Calculated properties

BEEF-vdW run on HfZr4Zn [P4/mmm] finished: electronic density of states near the Fermi level (within about 0.2 eV) = 1.334 states/eV per atom